crystal; system; method; remark; transition-state energy (relative to the separated reactants) [eV]
OH-terminated amorphous HfO₂ (6.7 OH nm⁻²); "reaction [C5H7O2]* + HfCpCl3 → Cl* + [C5H7O2]Hf(C5H5)Cl2* (HfCpCl3 = trichloro(cyclopentadienyl)hafnium) at a full inhibitor layer of acetylacetone (enol) (bound by Hacac + OH* → C5H7O2* + H2O; 3.3 per nm²), simulation cell cross-section 1.19 nm²"; r2SCAN+rVV10; "not checked against measurements; from a constrained structure, not a true saddle; one patch of a glass that a learned potential made; the true top may be higher"; 0.87